HSE06 on r2SCAN+rVV10 geometries gives B1-phase AlN with Mg occupying 25% and Ge occupying 25% of cation sites (0 GPa, Al24Mg12Ge12N48 quasirandom supercell, single configuration) (remark: not checked against measurements) a highest filled level relative to the wurtzite phase's (aligned at the anions) of -0.42 eV and a lowest empty level relative to the wurtzite phase's (aligned at the anions) of 0.13 eV.
HSE06 on r2SCAN+rVV10 geometries gives B1-phase GaN with Li occupying 12.5% and Ti occupying 25% of cation sites (0 GPa, Ga30Ti12Li6N48 quasirandom supercell, single configuration) (remark: not checked against measurements) a highest filled level relative to the wurtzite phase's (aligned at the anions) of -0.05 eV and a lowest empty level relative to the wurtzite phase's (aligned at the anions) of -0.63 eV.
HSE06 on r2SCAN+rVV10 geometries predicts that GaN with dual cation substitution by Li (8.33%) and Si (16.7%) in the layered-hexagonal (h-BN-type) phase, layers held planar (0 GPa, Ga36Si8Li4N48 quasirandom supercell, single configuration) (remark: not checked against measurements) has a highest filled level relative to the wurtzite phase's (aligned at the anions) of -0.03 eV and a lowest empty level relative to the wurtzite phase's (aligned at the anions) of -0.23 eV.
HSE06 on r2SCAN+rVV10 geometries gives rock salt GaN with Sr on 4.17% of the cation sites and Sn on 4.17% of the cation sites (stress-free, one quasi-random Ga44Sr2Sn2N48 cell) (remark: not checked against measurements) a highest filled level relative to the wurtzite phase's (aligned at the anions) of 0.03 eV and a lowest empty level relative to the wurtzite phase's (aligned at the anions) of -1.10 eV.
HSE06 on r2SCAN+rVV10 geometries predicts that zinc blende AlN co-doped with 4.17% Be and 4.17% Ti on the cation sites (0 GPa, Al44Be2Ti2N48 quasirandom supercell, single configuration) (remark: not checked against measurements) has a highest filled level relative to the wurtzite phase's (aligned at the anions) of 0.15 eV and a lowest empty level relative to the wurtzite phase's (aligned at the anions) of -0.49 eV.
HSE06 on r2SCAN+rVV10 geometries predicts that the planar-constrained layered hexagonal phase of Al0.67Sc0.33N with 8.33% of the cations replaced by Hf and 8.33% of the anions by C (0 GPa, Al28Sc16Hf4C4N44 quasirandom supercell, single configuration) (remark: not checked against measurements) has a highest filled level relative to the wurtzite phase's (aligned at the anions) of 0.82 eV and a lowest empty level relative to the wurtzite phase's (aligned at the anions) of -0.72 eV.